Relaxed structures from a DFT study of the Ga vacancy at the threading edge (a-type) dislocation in GaN (P63mc)

They can include metastable forms and reference structures, such as a clean host or a free molecule. Learned potentials proposed many of the starting structures, and made any amorphous part.

The defect in the dipole's cell (Ga339N340, charge +3), relaxed in r2SCAN:
679
Lattice="27.1075 0 -0.0001 1.6682 27.6389 -0.0003 0 0 10.3674" pbc="T T T"
Ga 19.398 0.232 0.002
Ga 22.753 0.2 0.003
Ga 26.129 0.291 0.004
Ga 16.011 0.382 0
Ga 2.442 0.477 0.003
Ga 5.858 0.656 0.001
Ga 9.231 0.699 -0.001
Ga 24.307 8.373 -0.001
Ga 27.429 8.468 0
Ga 22.732 11.118 0.005
Ga 19.663 11.207 -0.001
Ga 25.812 11.176 0.005
Ga 1.719 11.389 0
Ga 24.279 13.847 0.012
Ga 21.215 13.899 0.007
Ga 27.285 14.09 0.008
Ga 18.242 14.171 -0.001
Ga 3.129 14.41 0.003
Ga 25.749 16.694 0.044
Ga 19.878 16.932 0.013
Ga 1.556 17.129 0.022
Ga 16.878 17.126 0.002
Ga 4.583 17.327 0.007
Ga 7.668 17.416 -0.001
Ga 21.754 19.808 0.018
Ga 26.849 19.857 0.041
Ga 2.857 20.021 0.006
Ga 15.555 20.021 0.001
Ga 6.031 20.14 0.003
Ga 9.215 20.176 -0.001
Ga 24.471 22.321 0.015
Ga 27.992 22.626 0.015
Ga 17.433 22.677 0.006
Ga 4.255 22.796 0.007
Ga 14.123 22.819 0.001
Ga 7.564 22.889 0.002
Ga 10.844 22.895 0
Ga 22.721 25.107 0.012
Ga 26.129 25.16 0.011
Ga 19.282 25.262 0.007
Ga 2.465 25.373 0.008
Ga 15.891 25.443 0.003
Ga 5.862 25.54 0.004
Ga 9.209 25.616 0.001
Ga 12.537 25.58 0
Ga 22.785 16.387 0.104
N 24.172 18.778 0.172
N 24.281 18.948 1.403
N 21.167 8.392 1.945
N 24.306 8.386 1.947
N 18.045 8.492 1.943
N 27.425 8.485 1.946
N 3.363 8.695 1.94
N 14.968 8.66 1.939
N 11.969 8.873 1.923
N 6.207 9.101 1.899
N 9.152 9.236 1.877
N 19.677 11.236 1.939
N 22.734 11.151 1.942
N 25.795 11.208 1.942
N 1.696 11.416 1.941
N 16.662 11.43 1.939
N 13.669 11.626 1.931
N 4.626 11.745 1.927
N 7.657 11.934 1.915
N 10.727 11.879 1.914
N 24.259 13.914 1.936
N 21.235 13.956 1.933
N 27.251 14.121 1.943
N 18.267 14.202 1.941
N 3.091 14.439 1.942
N 15.27 14.393 1.937
N 6.124 14.63 1.933
N 12.278 14.586 1.93
N 9.212 14.674 1.929
N 22.77 16.603 1.945
N 25.729 16.747 1.943
N 19.881 16.958 1.942
N 16.88 17.157 1.942
N 4.569 17.342 1.946
N 13.853 17.317 1.939
N 7.663 17.425 1.94
N 10.773 17.414 1.938
N 21.665 19.731 1.918
N 18.626 19.893 1.927
N 2.906 20.032 1.949
N 15.532 20.03 1.945
N 6.046 20.139 1.949
N 12.388 20.134 1.946
N 9.218 20.174 1.947
N 19.403 0.193 1.969
N 22.746 0.162 1.969
N 26.115 0.245 1.969
N 16.021 0.342 1.964
N 2.431 0.435 1.968
N 12.625 0.529 1.965
N 5.852 0.627 1.97
N 9.231 0.673 1.97
N 21.099 2.889 1.96
N 24.414 2.9 1.961
N 0.662 3.002 1.963
N 17.78 2.962 1.959
N 14.422 3.111 1.959
N 4.078 3.195 1.967
N 11.011 3.305 1.964
N 7.547 3.43 1.978
N 22.754 5.614 1.954
N 19.499 5.653 1.953
N 26.025 5.656 1.956
N 2.232 5.789 1.961
N 16.232 5.763 1.953
N 12.92 5.936 1.955
N 5.637 6.054 1.972
N 9.505 6.219 1.963
N 1.527 17.152 1.962
N 26.955 19.861 1.961
N 24.421 22.232 1.983
N 20.87 22.444 1.998
N 27.982 22.588 1.978
N 17.441 22.655 1.967
N 4.253 22.773 1.966
N 14.127 22.802 1.959
N 7.563 22.871 1.96
N 10.846 22.879 1.957
N 22.715 25.056 1.984
N 26.108 25.103 1.979
N 19.296 25.215 1.974
N 2.451 25.328 1.971
N 15.901 25.408 1.965
N 5.853 25.508 1.967
N 9.206 25.591 1.965
N 12.542 25.554 1.964
Ga 22.757 2.022 2.592
Ga 19.424 2.055 2.59
Ga 26.109 2.101 2.592
Ga 16.065 2.193 2.589
Ga 2.407 2.28 2.595
Ga 12.674 2.38 2.591
Ga 5.845 2.485 2.598
Ga 9.259 2.539 2.595
Ga 21.115 4.734 2.588
Ga 24.398 4.744 2.59
Ga 0.604 4.841 2.591
Ga 17.836 4.809 2.586
Ga 3.985 5.03 2.598
Ga 14.527 4.954 2.584
Ga 11.135 5.153 2.587
Ga 7.5 5.287 2.637
Ga 22.736 7.449 2.591
Ga 19.573 7.49 2.589
Ga 25.901 7.489 2.593
Ga 1.924 7.613 2.595
Ga 16.441 7.601 2.586
Ga 4.967 7.827 2.597
Ga 13.365 7.757 2.584
Ga 10.389 7.965 2.581
Ga 21.179 10.214 2.594
Ga 24.283 10.206 2.596
Ga 18.105 10.324 2.589
Ga 27.367 10.309 2.596
Ga 3.276 10.529 2.591
Ga 15.088 10.502 2.584
Ga 12.103 10.706 2.578
Ga 6.195 10.907 2.587
Ga 9.184 11.01 2.578
Ga 22.734 12.95 2.602
Ga 19.672 13.048 2.594
Ga 25.819 13.009 2.603
Ga 1.722 13.237 2.597
Ga 16.692 13.268 2.586
Ga 13.704 13.463 2.582
Ga 4.669 13.559 2.591
Ga 7.683 13.73 2.586
Ga 10.723 13.683 2.583
Ga 21.195 15.734 2.616
Ga 24.307 15.674 2.636
Ga 27.32 15.914 2.626
Ga 18.285 16.035 2.591
Ga 15.3 16.231 2.586
Ga 3.127 16.264 2.6
Ga 6.145 16.446 2.593
Ga 12.282 16.408 2.586
Ga 9.217 16.49 2.587
Ga 22.779 18.379 2.564
Ga 25.798 18.539 2.577
Ga 20.014 18.796 2.565
Ga 1.476 18.991 2.619
Ga 17.007 18.995 2.585
Ga 13.919 19.148 2.585
Ga 4.519 19.17 2.597
Ga 10.791 19.242 2.586
Ga 7.646 19.252 2.59
Ga 22.546 21.476 2.607
Ga 26.373 21.62 2.623
Ga 19.041 21.702 2.574
Ga 2.642 21.849 2.598
Ga 15.72 21.859 2.585
Ga 5.944 21.968 2.593
Ga 9.208 22.006 2.589
Ga 12.458 21.966 2.587
Ga 24.421 24.183 2.583
Ga 20.957 24.309 2.586
Ga 27.898 24.43 2.599
Ga 17.537 24.498 2.591
Ga 4.2 24.611 2.596
Ga 14.18 24.645 2.59
Ga 7.55 24.71 2.593
Ga 10.864 24.721 2.591
Ga 22.739 26.943 2.595
Ga 26.11 26.986 2.593
Ga 19.343 27.078 2.587
Ga 2.429 27.176 2.595
Ga 15.945 27.257 2.591
Ga 5.846 27.356 2.594
Ga 9.217 27.443 2.593
Ga 12.566 27.406 2.591
Ga 7.722 8.408 2.711
N 21.118 4.749 4.546
N 17.843 4.822 4.544
N 24.397 4.763 4.548
N 14.538 4.971 4.544
N 19.58 7.494 4.536
N 22.736 7.458 4.538
N 25.895 7.498 4.538
N 1.91 7.614 4.534
N 16.457 7.595 4.531
N 13.396 7.742 4.523
N 4.942 7.81 4.527
N 10.434 7.937 4.508
N 7.738 8.123 4.515
N 21.181 10.219 4.534
N 24.285 10.214 4.536
N 18.106 10.315 4.53
N 27.371 10.309 4.535
N 3.281 10.521 4.531
N 15.091 10.484 4.527
N 12.102 10.689 4.517
N 6.213 10.861 4.509
N 9.176 10.975 4.494
N 19.672 13.044 4.53
N 22.738 12.964 4.536
N 25.822 13.02 4.536
N 1.719 13.245 4.537
N 16.689 13.25 4.529
N 13.697 13.445 4.525
N 4.68 13.538 4.526
N 7.685 13.711 4.516
N 10.713 13.664 4.515
N 21.209 15.739 4.532
N 24.306 15.702 4.545
N 18.289 16.018 4.531
N 3.118 16.25 4.539
N 15.298 16.212 4.531
N 6.142 16.434 4.531
N 12.275 16.394 4.528
N 9.212 16.479 4.527
N 22.788 18.367 4.455
N 25.621 18.649 4.464
N 19.973 18.775 4.496
N 16.997 18.979 4.537
N 13.915 19.139 4.537
N 4.499 19.162 4.546
N 7.636 19.249 4.54
N 10.786 19.238 4.537
N 22.917 21.179 4.538
N 9.205 22.015 4.549
N 12.46 21.974 4.549
N 22.757 2.04 4.555
N 19.425 2.072 4.553
N 26.112 2.132 4.555
N 16.068 2.218 4.551
N 2.409 2.315 4.558
N 12.677 2.406 4.556
N 5.848 2.512 4.567
N 9.258 2.561 4.566
N 0.6 4.868 4.55
N 3.983 5.062 4.559
N 11.144 5.176 4.553
N 7.522 5.306 4.589
N 27.264 15.963 4.555
N 1.426 18.973 4.56
N 26.354 21.623 4.595
N 19.022 21.688 4.559
N 2.625 21.854 4.565
N 15.723 21.862 4.552
N 5.933 21.978 4.554
N 24.434 24.222 4.56
N 20.959 24.312 4.563
N 17.542 24.514 4.56
N 27.896 24.456 4.566
N 4.196 24.635 4.56
N 7.549 24.73 4.556
N 10.865 24.738 4.554
N 14.184 24.662 4.555
N 22.735 26.95 4.566
N 26.118 27.017 4.561
N 19.344 27.105 4.555
N 2.432 27.21 4.56
N 15.947 27.282 4.556
N 5.848 27.385 4.56
N 12.566 27.429 4.558
N 9.219 27.466 4.559
Ga 9.14 9.181 5.149
Ga 22.764 16.592 5.134
Ga 24.11 19.593 5.106
Ga 21.521 19.683 5.117
Ga 19.399 0.236 5.187
Ga 22.752 0.201 5.187
Ga 26.133 0.298 5.187
Ga 16.005 0.391 5.185
Ga 2.444 0.481 5.186
Ga 12.615 0.569 5.183
Ga 5.858 0.658 5.184
Ga 9.23 0.701 5.183
Ga 21.098 2.915 5.181
Ga 24.418 2.929 5.182
Ga 0.67 3.039 5.182
Ga 17.777 2.99 5.178
Ga 14.417 3.145 5.176
Ga 4.086 3.233 5.182
Ga 11.008 3.344 5.176
Ga 7.55 3.446 5.181
Ga 22.753 5.623 5.178
Ga 19.498 5.66 5.176
Ga 26.024 5.668 5.178
Ga 2.232 5.803 5.175
Ga 16.234 5.77 5.171
Ga 12.923 5.944 5.163
Ga 5.646 6.072 5.17
Ga 9.491 6.262 5.159
Ga 21.164 8.38 5.181
Ga 24.306 8.376 5.183
Ga 18.042 8.475 5.177
Ga 27.428 8.47 5.184
Ga 14.972 8.636 5.174
Ga 3.365 8.674 5.183
Ga 11.982 8.846 5.168
Ga 6.253 9.042 5.166
Ga 22.732 11.127 5.187
Ga 19.662 11.208 5.182
Ga 25.808 11.185 5.189
Ga 1.714 11.396 5.185
Ga 16.646 11.397 5.177
Ga 13.659 11.596 5.172
Ga 4.659 11.71 5.177
Ga 10.714 11.848 5.168
Ga 7.668 11.905 5.171
Ga 21.216 13.918 5.194
Ga 24.271 13.884 5.202
Ga 27.266 14.113 5.196
Ga 18.236 14.162 5.18
Ga 3.125 14.409 5.188
Ga 15.247 14.36 5.177
Ga 6.143 14.609 5.181
Ga 12.26 14.561 5.176
Ga 9.211 14.656 5.176
Ga 25.706 16.835 5.203
Ga 19.834 16.924 5.18
Ga 1.562 17.129 5.202
Ga 16.849 17.127 5.183
Ga 4.585 17.327 5.191
Ga 13.833 17.297 5.181
Ga 7.668 17.416 5.183
Ga 10.765 17.403 5.18
Ga 26.947 19.836 5.223
Ga 18.566 19.867 5.205
Ga 2.909 20.032 5.206
Ga 15.501 20.024 5.187
Ga 6.048 20.143 5.189
Ga 12.374 20.134 5.183
Ga 9.214 20.177 5.184
Ga 24.552 22.413 5.24
Ga 28.02 22.638 5.207
Ga 17.375 22.694 5.197
Ga 4.266 22.804 5.192
Ga 14.106 22.826 5.186
Ga 7.567 22.892 5.186
Ga 10.84 22.898 5.184
Ga 22.723 25.104 5.201
Ga 26.145 25.182 5.195
Ga 19.255 25.294 5.197
Ga 2.471 25.38 5.193
Ga 5.864 25.544 5.188
Ga 15.88 25.452 5.188
Ga 9.208 25.619 5.185
Ga 12.533 25.584 5.184
Ga 20.568 22.61 5.305
N 24.101 19.63 7.049
N 16.02 0.343 7.148
N 12.624 0.529 7.149
N 21.098 2.892 7.144
N 24.415 2.904 7.145
N 0.664 3.006 7.147
N 17.779 2.964 7.143
N 14.421 3.112 7.143
N 11.011 3.305 7.148
N 22.754 5.616 7.138
N 19.498 5.654 7.137
N 26.025 5.659 7.14
N 2.233 5.792 7.145
N 16.232 5.764 7.137
N 12.92 5.936 7.139
N 9.505 6.219 7.147
N 21.167 8.394 7.129
N 24.306 8.39 7.131
N 18.045 8.492 7.127
N 27.424 8.489 7.13
N 3.361 8.7 7.124
N 14.967 8.659 7.122
N 11.968 8.872 7.106
N 6.206 9.102 7.083
N 9.151 9.235 7.061
N 19.677 11.237 7.124
N 22.734 11.156 7.126
N 25.793 11.217 7.127
N 1.691 11.429 7.126
N 16.66 11.427 7.122
N 13.668 11.624 7.115
N 4.625 11.746 7.111
N 7.656 11.934 7.099
N 10.726 11.879 7.098
N 24.256 13.932 7.129
N 21.234 13.962 7.125
N 18.259 14.196 7.124
N 27.235 14.154 7.131
N 3.09 14.441 7.126
N 15.266 14.39 7.121
N 6.122 14.63 7.117
N 12.275 14.585 7.114
N 9.211 14.674 7.113
N 22.76 16.625 7.103
N 25.682 16.874 7.145
N 19.854 16.952 7.123
N 1.531 17.154 7.138
N 16.867 17.152 7.126
N 4.565 17.341 7.13
N 13.847 17.316 7.123
N 7.66 17.425 7.124
N 10.77 17.414 7.122
N 21.464 19.721 7.056
N 18.572 19.884 7.148
N 2.887 20.026 7.149
N 15.509 20.031 7.134
N 6.038 20.137 7.137
N 12.379 20.134 7.132
N 9.213 20.173 7.133
N 14.123 22.804 7.144
N 7.561 22.87 7.144
N 10.843 22.88 7.142
N 15.9 25.409 7.15
N 9.206 25.591 7.149
N 12.541 25.555 7.148
N 19.4 0.199 7.152
N 22.748 0.169 7.153
N 26.12 0.256 7.153
N 2.432 0.437 7.151
N 5.851 0.627 7.154
N 9.23 0.673 7.154
N 4.079 3.197 7.151
N 7.547 3.43 7.162
N 5.637 6.055 7.156
N 26.916 19.832 7.175
N 20.838 22.445 7.175
N 24.479 22.367 7.189
N 27.986 22.59 7.166
N 17.433 22.654 7.153
N 4.25 22.772 7.151
N 22.715 25.073 7.167
N 26.122 25.134 7.164
N 19.298 25.217 7.157
N 2.453 25.332 7.155
N 5.853 25.508 7.151
Ga 22.755 18.433 7.328
Ga 22.648 21.339 7.694
Ga 22.757 2.027 7.775
Ga 19.422 2.059 7.774
Ga 26.112 2.107 7.777
Ga 16.065 2.194 7.774
Ga 2.408 2.281 7.779
Ga 12.674 2.38 7.775
Ga 5.845 2.486 7.782
Ga 9.259 2.539 7.779
Ga 21.115 4.737 7.772
Ga 24.399 4.746 7.774
Ga 0.606 4.844 7.775
Ga 17.835 4.81 7.77
Ga 3.985 5.032 7.781
Ga 14.527 4.954 7.768
Ga 11.134 5.153 7.771
Ga 7.5 5.287 7.821
Ga 19.573 7.492 7.773
Ga 22.736 7.451 7.775
Ga 25.901 7.492 7.776
Ga 1.924 7.616 7.778
Ga 16.441 7.602 7.77
Ga 4.965 7.83 7.78
Ga 13.365 7.757 7.768
Ga 10.388 7.965 7.765
Ga 21.18 10.217 7.775
Ga 24.283 10.211 7.778
Ga 18.105 10.324 7.772
Ga 27.365 10.315 7.777
Ga 3.271 10.536 7.773
Ga 15.087 10.501 7.768
Ga 12.102 10.705 7.762
Ga 6.194 10.907 7.771
Ga 9.183 11.009 7.762
Ga 22.735 12.958 7.778
Ga 25.815 13.023 7.777
Ga 19.671 13.052 7.77
Ga 1.708 13.257 7.774
Ga 16.689 13.265 7.769
Ga 13.701 13.462 7.765
Ga 4.666 13.56 7.774
Ga 7.681 13.73 7.77
Ga 10.721 13.682 7.767
Ga 24.299 15.717 7.761
Ga 21.203 15.754 7.76
Ga 18.276 16.028 7.77
Ga 27.27 15.976 7.764
Ga 15.293 16.227 7.769
Ga 3.116 16.266 7.782
Ga 6.141 16.446 7.775
Ga 12.278 16.407 7.77
Ga 9.215 16.49 7.771
Ga 25.534 18.688 7.783
Ga 19.974 18.777 7.78
Ga 1.423 18.982 7.794
Ga 16.978 18.987 7.779
Ga 13.907 19.147 7.774
Ga 4.504 19.168 7.782
Ga 10.785 19.242 7.772
Ga 7.639 19.251 7.775
Ga 26.347 21.629 7.78
Ga 19.03 21.686 7.789
Ga 2.634 21.847 7.783
Ga 15.716 21.858 7.776
Ga 5.94 21.967 7.777
Ga 9.206 22.006 7.774
Ga 12.456 21.967 7.773
Ga 24.432 24.228 7.792
Ga 20.972 24.309 7.788
Ga 27.897 24.434 7.782
Ga 17.538 24.497 7.78
Ga 4.199 24.61 7.78
Ga 14.18 24.645 7.776
Ga 7.549 24.71 7.777
Ga 10.863 24.721 7.775
Ga 22.736 26.953 7.778
Ga 26.118 27.001 7.78
Ga 19.343 27.079 7.779
Ga 2.43 27.179 7.779
Ga 15.945 27.257 7.776
Ga 5.846 27.356 7.778
Ga 9.217 27.443 7.777
Ga 12.566 27.407 7.775
Ga 7.721 8.408 7.894
N 22.759 2.04 9.739
N 19.425 2.071 9.738
N 26.111 2.128 9.74
N 16.069 2.214 9.736
N 2.408 2.313 9.742
N 12.678 2.404 9.74
N 9.258 2.559 9.749
N 21.118 4.749 9.73
N 17.842 4.822 9.728
N 24.397 4.763 9.731
N 0.6 4.866 9.734
N 14.539 4.97 9.728
N 3.983 5.061 9.743
N 11.144 5.175 9.736
N 19.579 7.494 9.719
N 22.736 7.458 9.722
N 25.895 7.497 9.721
N 1.911 7.612 9.717
N 16.458 7.596 9.714
N 13.396 7.742 9.707
N 4.944 7.809 9.71
N 10.435 7.937 9.692
N 7.739 8.123 9.699
N 21.18 10.219 9.717
N 24.286 10.213 9.719
N 18.107 10.318 9.713
N 27.373 10.307 9.717
N 3.285 10.518 9.713
N 15.093 10.486 9.711
N 12.104 10.69 9.701
N 6.215 10.861 9.693
N 9.177 10.976 9.678
N 22.739 12.959 9.716
N 25.831 13.017 9.714
N 19.672 13.052 9.709
N 1.73 13.237 9.715
N 16.696 13.257 9.713
N 13.701 13.448 9.709
N 4.683 13.54 9.709
N 7.686 13.713 9.699
N 10.716 13.666 9.699
N 24.301 15.705 9.694
N 21.247 15.768 9.693
N 27.29 15.944 9.704
N 18.33 16.033 9.716
N 15.319 16.218 9.717
N 3.112 16.255 9.725
N 6.141 16.436 9.715
N 12.285 16.397 9.712
N 9.215 16.482 9.711
N 20.256 18.766 9.723
N 1.319 18.962 9.744
N 17.093 18.975 9.73
N 13.952 19.14 9.726
N 4.466 19.161 9.731
N 10.796 19.239 9.723
N 7.629 19.25 9.725
N 22.523 21.424 9.695
N 15.75 21.859 9.739
N 5.927 21.975 9.738
N 9.205 22.014 9.733
N 12.47 21.972 9.733
N 27.885 24.446 9.75
N 17.554 24.506 9.745
N 4.191 24.629 9.744
N 7.548 24.727 9.74
N 10.867 24.735 9.738
N 14.19 24.657 9.74
N 22.739 26.955 9.749
N 26.114 27.006 9.749
N 19.346 27.093 9.744
N 2.429 27.205 9.744
N 15.95 27.277 9.741
N 5.847 27.382 9.744
N 12.568 27.426 9.742
N 9.219 27.464 9.743
N 5.848 2.51 9.75
N 7.522 5.305 9.773
N 25.367 18.609 9.822
N 26.302 21.606 9.761
N 19.085 21.69 9.756
N 2.603 21.848 9.75
N 24.419 24.193 9.772
N 20.969 24.321 9.757
Ga 12.924 5.944 10.347
Ga 9.492 6.262 10.343
Ga 6.254 9.042 10.349
Ga 9.141 9.182 10.333
Ga 12.618 0.565 10.366
Ga 21.098 2.914 10.364
Ga 24.419 2.928 10.365
Ga 0.669 3.036 10.366
Ga 17.776 2.989 10.362
Ga 14.418 3.142 10.36
Ga 4.085 3.232 10.365
Ga 11.009 3.343 10.359
Ga 7.55 3.445 10.364
Ga 22.753 5.623 10.362
Ga 19.498 5.66 10.36
Ga 26.024 5.667 10.362
Ga 2.232 5.801 10.359
Ga 16.234 5.77 10.354
Ga 5.646 6.07 10.353
Ga 21.164 8.379 10.364
Ga 18.043 8.476 10.361
Ga 14.973 8.637 10.358
Ga 3.367 8.671 10.366
Ga 11.982 8.846 10.352
Ga 16.648 11.4 10.361
Ga 13.66 11.598 10.356
Ga 4.66 11.71 10.361
Ga 10.715 11.849 10.352
Ga 7.669 11.906 10.354
Ga 15.252 14.363 10.362
Ga 6.145 14.61 10.364
Ga 12.263 14.562 10.36
Ga 9.213 14.657 10.36
Ga 13.847 17.298 10.366
Ga 10.77 17.403 10.364
Ga 18.696 19.87 10.362
Ga 12.393 20.132 10.366
Ga 20.843 22.498 10.363
